## H2S-covered zinc-blende ZnS(110) (one H2S per top Zn), a third of them dissociated into SH and H, etch step *Zn + *SH + HF(g) + NH3(g) → *Zn-F + H2S(g) + NH3(g) (HF turning SH into H2S, with NH3 as the proton's relay), surface unit cell of 1.22 nm²
r2SCAN+rVV10 results
ZPE correction to the co-adsorption energy of the two molecules in the pre-reaction state: 0.15 eV
difference in zero-point vibrational energy between the separated products and the separated reactants: -0.05 eV

## β-Si3N4(10-10) with 4.5 × 10¹⁴ NH2/cm² and 4.5 × 10¹⁴ NH/cm², etch step (*N)3SiF + HF(g) + HF(g) → (*N)2SiF2 + *NH + HF(g) (HF breaking the Si-N back bond, with a second HF as the proton's relay), 1.32 nm² supercell
r2SCAN+rVV10 results
change in zero-point energy on co-adsorption of the two molecules before they react: 0.14 eV
vibrational zero-point energy of the separated products relative to that of the separated reactants: 0.12 eV